Calculated properties

Within LAK on r2SCAN geometries, an O atom (bonded to 2 In and 2 Ga; to 2 In and 1 Ga without the defect; 3.45 Å from the defect) at an O vacancy (charge +2; the missing O was bonded to 2 Ga and 1 Zn; nearest metals Ga at 1.9 Å, Ga at 2.0 Å, Zn at 2.7 Å, Zn at 2.8 Å and Zn at 3.2 Å) in amorphous InGaZnO4 (cooled at 3 K/ps) (remark: such values missed their lab check; a learned potential made the glass) is found to have a quadrupole coupling C_Q of ¹⁷O of -2.26 MHz.
An O atom (bonded to 2 In and 2 Zn; 3.43 Å from the defect) at interstitial H (charge -1; as a hydroxyl; nearest metals Ga at 2.3 Å, Zn at 2.5 Å, In at 2.7 Å, In at 2.8 Å and Zn at 2.8 Å) in amorphous In-Ga-Zn oxide (In:Ga:Zn = 2:1:1) was studied in r²SCAN (remark: such values missed their lab check; a learned potential made the glass; it may ionize in a larger cell; metals trap two of the electrons, and in HSE06 such forms are almost never as stable as charge +1; includes a lasting rearrangement of the glass), where its quadrupole coupling C_Q of ¹⁷O equals -3.28 MHz and its field-gradient asymmetry η equals 0.14.
An O atom (bonded to 3 In at 2.02 to 2.16 Å) in amorphous indium-zinc oxide (1:1 In:Zn) (defect-free, quenched sample 1) was studied in r²SCAN (remark: such values missed their lab check; a learned potential made the glass), where its quadrupole coupling C_Q of ¹⁷O equals 5.30 MHz and its field-gradient asymmetry η equals 0.63.
An O atom (of a hydroxyl; neighbours Ga at 2.13 Å (which has 5 O), In at 2.24 Å (5 O), In at 2.36 Å (6 O), In at 2.57 Å (6 O); H at 1.011 Å; 1.01 Å from the defect) at interstitial H (charge -1; as a hydroxyl; nearest metals Ga at 2.5 Å, In at 2.6 Å, In at 2.8 Å, In at 2.9 Å and In at 3.0 Å) in amorphous indium-gallium oxide (1:1 In:Ga) was studied in HSE06 on r2SCAN geometries (remark: such values missed their lab check; a learned potential made the glass; metals trap two of the electrons, and in HSE06 such forms are almost never as stable as charge +1; includes a lasting rearrangement of the glass), where its quadrupole coupling C_Q of ¹⁷O equals -4.14 MHz and its field-gradient asymmetry η equals 0.64.
An O atom (bonded to 1 In and 2 Ga at 1.88 to 2.14 Å) in amorphous In-Ga-Zn oxide (In:Ga:Zn = 2:2:1) (defect-free, quenched sample 6) was studied in HSE06 on r2SCAN geometries (remark: such values missed their lab check; a learned potential made the glass), where its quadrupole coupling C_Q of ¹⁷O equals 6.46 MHz.
Within LAK on r2SCAN geometries, an O atom (bonded to 2 In and 2 Ga; 3.49 Å from the defect) at interstitial H (charge -1; as a hydroxyl; nearest metals Ga at 2.5 Å, In at 2.6 Å, Ga at 2.7 Å, In at 2.7 Å and In at 3.5 Å) in amorphous indium-gallium oxide (1:2 In:Ga) (remark: such values missed their lab check; a learned potential made the glass; metals trap two of the electrons, and in HSE06 such forms are almost never as stable as charge +1; includes a lasting rearrangement of the glass) is found to have a quadrupole coupling C_Q of ¹⁷O of -2.03 MHz.
An O atom (bonded to 2 In and 1 Ga at 1.84 to 2.14 Å) in a-InGaZnO (In:Ga:Zn = 4:2:3) (defect-free, quenched sample 2) was studied in r2SCAN with semicore states (remark: such values missed their lab check; a learned potential made the glass; the sign means little, as η is near 1), where its quadrupole coupling C_Q of ¹⁷O equals -3.37 MHz.
Within r2SCAN with semicore states, an O atom (bonded to 2 In and 2 Zn at 1.89 to 2.57 Å) in a-InGaZnO (In:Ga:Zn = 5:1:6) (defect-free, quenched sample 4) (remark: such values missed their lab check; a learned potential made the glass) is found to have a quadrupole coupling C_Q of ¹⁷O of -2.30 MHz.
Within r²SCAN, an O atom (bonded to 3 Ga; 2.32 Å from the defect) at an O vacancy holding one H (charge -1; as H on metal; the missing O was bonded to 4 Ga; nearest metals Ga at 1.2 Å, Ga at 1.5 Å, Ga at 3.2 Å, Ga at 3.4 Å and Ga at 3.4 Å) in Ga2O3 in the amorphous state (remark: such values missed their lab check; a learned potential made the glass; metals trap two of the electrons, and in HSE06 such forms are almost never as stable as charge +1) is found to have a quadrupole coupling C_Q of ¹⁷O of 2.42 MHz and a field-gradient asymmetry η of 0.44.
An O atom (bonded to 1 In and 2 Ga at 1.83 to 2.12 Å) in amorphous indium-gallium oxide (1:5 In:Ga) (defect-free, quenched sample 1) was studied in r2SCAN with semicore states (remark: such values missed their lab check; a learned potential made the glass), where its quadrupole coupling C_Q of ¹⁷O equals 5.46 MHz.
Within r²SCAN, an O atom (bonded to 2 In, 1 Ga and 1 Zn at 1.86 to 2.30 Å) in a-InGaZnO (In:Ga:Zn = 3:1:1) (defect-free, quenched sample 3) (remark: such values missed their lab check; a learned potential made the glass) is found to have a quadrupole coupling C_Q of ¹⁷O of -2.42 MHz and a field-gradient asymmetry η of 0.70.
An O atom (bonded to 1 In and 2 Ga at 1.82 to 2.27 Å) in a-InGaZnO (In:Ga:Zn = 1:1:2) (defect-free, quenched sample 5) was studied in HSE06 on r2SCAN geometries (remark: such values missed their lab check; a learned potential made the glass), where its quadrupole coupling C_Q of ¹⁷O equals 4.24 MHz.
Within r²SCAN, an O atom (bonded to 2 In and 1 Ga; 3.33 Å from the defect) at an O vacancy (charge 0; the missing O was bonded to 2 In and 2 Ga; nearest metals Ga at 1.8 Å, In at 1.9 Å, Ga at 2.2 Å, In at 2.7 Å and Ga at 3.3 Å) in amorphous indium-gallium oxide (3:1 In:Ga) (remark: such values missed their lab check; a learned potential made the glass; it may ionize in a larger cell) is found to have a quadrupole coupling C_Q of ¹⁷O of 5.91 MHz and a field-gradient asymmetry η of 0.51.
An O atom (bonded to 3 In; to 3 In and 1 Ga without the defect; 3.99 Å from the defect) at an O vacancy holding one H (charge +1; as H on metal; the missing O was bonded to 3 In and 1 Ga; nearest metals In at 1.9 Å, In at 2.5 Å, In at 2.6 Å, Ga at 2.7 Å and Zn at 3.0 Å) in a-InGaZnO (In:Ga:Zn = 1:2:1) was studied in LAK on r2SCAN geometries (remark: such values missed their lab check; a learned potential made the glass; includes a lasting rearrangement of the glass), where its quadrupole coupling C_Q of ¹⁷O equals 3.89 MHz.
An O atom (bonded to 3 Zn; to 4 Zn without the defect; 1.67 Å from the defect) at interstitial H (charge -1; as a hydroxyl; nearest metals Zn at 2.3 Å, Zn at 2.4 Å, Zn at 2.5 Å, Zn at 2.7 Å and Zn at 2.9 Å) in amorphous In-Zn oxide (In:Zn = 1:3) was studied in LAK on r2SCAN geometries (remark: such values missed their lab check; a learned potential made the glass; it may ionize in a larger cell; metals trap two of the electrons, and in HSE06 such forms are almost never as stable as charge +1; includes a lasting rearrangement of the glass), where its quadrupole coupling C_Q of ¹⁷O equals 2.27 MHz.
An O atom (bonded to 3 In and 1 Zn at 2.10 to 2.33 Å) in a-InGaZnO (In:Ga:Zn = 5:1:3) (defect-free, quenched sample 4) was studied in LAK on r2SCAN geometries (remark: such values missed their lab check; a learned potential made the glass), where its quadrupole coupling C_Q of ¹⁷O equals -1.84 MHz.